CH3Cl3Te (#14) by r²SCAN+rVV10 → zz component of the C electric-field-gradient tensor in its principal axis system 3.03 ×10²¹ V/m², (Vxx − Vyy)/Vzz at the C site 0.04, zz component of the Te electric-field-gradient tensor in its principal axis system -72.3 ×10²¹ V/m², (Vxx − Vyy)/Vzz at the Te site 0.13
intermetallic Ca2Rh5Ga4 (#69) by r2SCAN → zz component of the Ca electric-field-gradient tensor in its principal axis system -1.68 ×10²¹ V/m², (Vxx − Vyy)/Vzz at the Ca site 0.74, magnitude of the Ca quadrupole coupling constant 1.66 MHz, highest nuclear quadrupole resonance frequency of calcium 0.334 MHz, zz component of the Ga electric-field-gradient tensor in its principal axis system -10.3 ×10²¹ V/m², (Vxx − Vyy)/Vzz at the Ga site 0.72
CrFe2Rh2 (C2/c) by r2SCAN → zz component of the Rh electric-field-gradient tensor in its principal axis system 4.11 ×10²¹ V/m², (Vxx − Vyy)/Vzz at the Rh site 0.94
NaCa2ScBr8 (sodium calcium scandium bromide) (#10) by r²SCAN+rVV10 → zz component of the Na electric-field-gradient tensor in its principal axis system -0.52 ×10²¹ V/m², (Vxx − Vyy)/Vzz at the Na site 0.78, magnitude of the Na quadrupole coupling constant 1.30 MHz, highest nuclear quadrupole resonance frequency of sodium 0.715 MHz, zz component of the Ca electric-field-gradient tensor in its principal axis system 0.81 ×10²¹ V/m², (Vxx − Vyy)/Vzz at the Ca site 0.54
RbTlZn2Br6 (rubidium thallium zinc bromide) (#15) by r²SCAN+rVV10 → zz component of the Zn electric-field-gradient tensor in its principal axis system -4.18 ×10²¹ V/m², (Vxx − Vyy)/Vzz at the Zn site 0.81, magnitude of the Zn quadrupole coupling constant 12.3 MHz, highest nuclear quadrupole resonance frequency of zinc 3.37 MHz
intermetallic Ti2NiRh2 (#36) by r2SCAN → zz component of the Ni electric-field-gradient tensor in its principal axis system 1.08 ×10²¹ V/m², (Vxx − Vyy)/Vzz at the Ni site 0.36, magnitude of the Ni quadrupole coupling constant 4.23 MHz, highest nuclear quadrupole resonance frequency of nickel 2.16 MHz
intermetallic Pd12Au3Sn (#123) by r2SCAN → zz component of the Sn electric-field-gradient tensor in its principal axis system -3.77 ×10²¹ V/m², (Vxx − Vyy)/Vzz at the Sn site 0.00
C13H13ClN4O7 (#2) by r²SCAN+rVV10 → zz component of the Cl electric-field-gradient tensor in its principal axis system 1.38 ×10²¹ V/m², (Vxx − Vyy)/Vzz at the Cl site 0.84, magnitude of the Cl quadrupole coupling constant 2.73 MHz, highest nuclear quadrupole resonance frequency of chlorine 1.52 MHz
Li2RuF6 (lithium ruthenium fluoride) (#136) by r2SCAN → zz component of the Li electric-field-gradient tensor in its principal axis system -0.067 ×10²¹ V/m², (Vxx − Vyy)/Vzz at the Li site 0.15, magnitude of the Li quadrupole coupling constant 0.064 MHz, highest nuclear quadrupole resonance frequency of lithium 0.032 MHz, zz component of the Ru electric-field-gradient tensor in its principal axis system 22.5 ×10²¹ V/m², (Vxx − Vyy)/Vzz at the Ru site 0.13
CuPaS3 (copper protactinium sulfide) (#63) by r2SCAN → zz component of the Cu electric-field-gradient tensor in its principal axis system 2.76 ×10²¹ V/m², (Vxx − Vyy)/Vzz at the Cu site 0.72, magnitude of the Cu quadrupole coupling constant 14.7 MHz, highest nuclear quadrupole resonance frequency of copper 7.95 MHz
K2TlRuCl6 (potassium thallium ruthenium chloride) (#2) by r²SCAN+rVV10 → zz component of the Ru electric-field-gradient tensor in its principal axis system -20.8 ×10²¹ V/m², (Vxx − Vyy)/Vzz at the Ru site 0.20, magnitude of the Ru quadrupole coupling constant 232 MHz, highest nuclear quadrupole resonance frequency of ruthenium 68.9 MHz
Cu2HfSn (P63/mmc) by r2SCAN → zz component of the Cu electric-field-gradient tensor in its principal axis system -2.02 ×10²¹ V/m², (Vxx − Vyy)/Vzz at the Cu site 0.00, magnitude of the Cu quadrupole coupling constant 10.7 MHz, highest nuclear quadrupole resonance frequency of copper 5.37 MHz, zz component of the Hf electric-field-gradient tensor in its principal axis system 0.61 ×10²¹ V/m², (Vxx − Vyy)/Vzz at the Hf site 0.00
Rb2PbF6 (P-3m1) by r2SCAN → zz component of the F electric-field-gradient tensor in its principal axis system 13.1 ×10²¹ V/m², (Vxx − Vyy)/Vzz at the F site 0.06
intermetallic NbVMo (#74) by r2SCAN → zz component of the Nb electric-field-gradient tensor in its principal axis system -0.35 ×10²¹ V/m², (Vxx − Vyy)/Vzz at the Nb site 0.82, magnitude of the Nb quadrupole coupling constant 2.73 MHz, highest nuclear quadrupole resonance frequency of niobium 0.430 MHz, zz component of the V electric-field-gradient tensor in its principal axis system 0.73 ×10²¹ V/m², (Vxx − Vyy)/Vzz at the V site 0.67
hexagonal Y(OH)3 (P63/m) by r2SCAN → zz component of the H electric-field-gradient tensor in its principal axis system 4.52 ×10²¹ V/m², (Vxx − Vyy)/Vzz at the H site 0.01, magnitude of the H quadrupole coupling constant 0.312 MHz, highest nuclear quadrupole resonance frequency of hydrogen 0.235 MHz
intermetallic La3NiBi (#62) by r²SCAN+rVV10 → zz component of the Ni electric-field-gradient tensor in its principal axis system 19.4 ×10²¹ V/m², (Vxx − Vyy)/Vzz at the Ni site 0.19, magnitude of the Ni quadrupole coupling constant 76.0 MHz, highest nuclear quadrupole resonance frequency of nickel 38.2 MHz, zz component of the Bi electric-field-gradient tensor in its principal axis system -8.98 ×10²¹ V/m², (Vxx − Vyy)/Vzz at the Bi site 0.76